Calculated properties

The Mg-P pair (Mg<sub>Si</sub>–P<sub>C</sub>) in 4H-silicon carbide (4H polytype, charge +1, nearly C3v symmetry, local vibrational mode: the 3rd highest of 3, mostly of atoms other than the defect's Mg, 2-fold degenerate, in a phonon gap) was studied in DFT (r2SCAN) (remark: the ground state's spin is unsure), where its share of the mode's kinetic energy (on a nearby Si, the lower in share of 2 such) equals 0.02.
Within ωB97X-D3(BJ), NiCl<sub>2</sub>(g) + CH<sub>3</sub>C(O)OH(g) → Ni(CH<sub>3</sub>C(O)O)Cl(g) + HCl(g) is found to have a reaction entropy at 298 K and 1 bar of -1.4 J/(mol K) and a zero-point contribution to the reaction enthalpy of -13.1 kJ/mol.
Within optB88-vdW//rev-vdW-DF2, the reaction NH3* → NH2* + H* on Ir(211) precovered with 1.6 (EtCp) per nm² (1.82 nm² cell) (remark: the same calculation in rev-vdW-DF2 missed its lab check on clean surfaces' barriers; the clean surface's cell may differ in width) is found to have an energy of the transition state less that on the clean surface, both relative to the gas of 0.27 eV.
Within DD-PBE0 on HSE06 geometries, the In-N pair (In<sub>Hf</sub>–N<sub>O</sub>) in baddeleyite-type hafnia (charge -1, spin 1/2, on the O site with 3 Hf at a mean 2.08 Å, about C1 symmetry, nucleus: Hf with 6 O at 2.04 to 2.25 Å and 1 N at 2.16 Å, 2.16 Å from the atom with the most spin) (remark: this charge is never the stable one; the isotropic part lacks core polarization) is found to have an isotropic ¹⁷⁷Hf hyperfine coupling a of -22.9 MHz and an axial ¹⁷⁷Hf hyperfine coupling b (A∥ = a + 2b) of -0.62 MHz.
Within HSE06 on r2SCAN geometries, an O atom (bonded to 1 In and 2 Ga; 2.64 Å from the defect) at an O vacancy with one H 2.6 Å away (charge -1; as H on metal; the missing O was bonded to 2 In and 1 Ga; the metals nearest to the vacant site are Ga at 1.6 Å, In at 1.9 Å, In at 2.0 Å, Ga at 3.6 Å and In at 3.7 Å) in amorphous indium-gallium oxide (1:1 In:Ga) (remark: such values missed their lab check; a learned potential made the glass; metals trap two of the electrons, and in HSE06 such forms are almost never as stable as charge +1) is found to have a quadrupole coupling C_Q of ¹⁷O of 3.37 MHz.
Ir_Mo in MoSi<sub>2</sub>(10-11) (hexagonal, Si termination, site depth 4.6 Å) was studied in BEEF-vdW on rescaled rev-vdW-DF2 geometries (remark: the same calculation in rev-vdW-DF2 missed its lab check on pure metals), where its substitution energy (Ir taken from solid Ir, Mo returned to solid Mo) equals 0.63 eV.
Within DFT (r2SCAN), a substitutional Mg impurity at the Al site in theta-aluminum oxide (on the Al site with 6 O neighbours at a mean 1.93 Å, net spin 1 μB at charge 0 and 0 μB at charge -1) (remark: depends on the cell's size; from an extrapolated curve; such values missed their lab check) is found to have a relaxation energy (charge 0, from the geometry of charge -1) of 0.39 eV and a Huang Rhys factor (charge 0, from the geometry of charge -1) of 4.1.
Cu on Y's site in cubic Y2O3 (space group Ia-3) (charge +2, spin 1, on the Y site with 6 O at a mean 2.28 Å, about C1 symmetry, nucleus: Cu with 4 O at 1.85 to 1.90 Å, part of the defect, 3.05 Å from the atom with the most spin) was studied in r2SCAN on HSE06 geometries (remark: transition-metal guests' couplings missed their lab check; a lower, rearranged state exists), where its isotropic ⁶³Cu hyperfine coupling a equals -0.15 MHz and its axial ⁶³Cu hyperfine coupling b (A∥ = a + 2b) equals 4.69 MHz.
Ti on Si's site with added H near the interface of Si4O5N2 on Si(001) (3.1 Å into the Si from interface 1) was studied in hybrid DFT (HSE06) (remark: one site in one model; not checked against measurements), where its binding energy (positive if bound) relative to interstitial H 5.5 Å into the Si (Fermi level at mid-gap of Si) equals 1.14 eV and its binding energy (positive if bound) relative to interstitial H 5.5 Å into the Si (Fermi level at the CBM of Si) equals 1.05 eV.
Within r2SCAN molecular dynamics, the recoil ejection of NH3 from the surface of reconstructed amorphous Si<sub>3</sub>N<sub>4</sub> with NH<sub>2</sub> and NH, plus 5.2 HF per nm² (kick along the outward normal to the group NH3 as a whole, which has no covalent bonds to the surface and whose N lies 2.21 Å below the highest atom, 1.16 nm² cell at 0 K) (remark: not checked against measurements; a learned potential made the glass) is found to have an outward kinetic energy left to the NH3 once it has escaped (estimated after a recoil of 0.9832 eV) of 0.47 eV.
Within r2SCAN+rVV10, the reaction O-BMe2* + O3 → O-BMe(OOOMe)* (oxidant's insertion; following O-H* + BMe3 → O-BMe2* + CH4; the grafted B is bonded to one O of the surface) on low-cristobalite SiO<sub>2</sub>(101) with 4.9 single silanol groups per square nanometre (1.63 nm² cell) (remark: other bonds change too) is found to have a B-O distance at the transition state (a bond that the reaction forms) of 2.03 Å, a C-O distance at the transition state (a bond that the reaction forms) of 4.02 Å, a B-C distance at the transition state (a bond that the reaction breaks) of 1.61 Å and a lower bound on the transition state's imaginary frequency of 239 cm-1.
Within DFT (PBEsol), Fe on Au's site at the 1/2⟨110⟩ 60° dislocation in gold (space group Fm-3m, #225) (Burgers vector 1/2⟨110⟩, line along ⟨110⟩, glide plane (111), one defect per 8.7 Å of line) is found to have a distance from Fe to its nearest atom (in the bulk) of 2.83 Å, a Löwdin charge of Fe (in the bulk) of 0.42 e and a Hirshfeld moment of Fe (in the bulk) of 3.05 μB.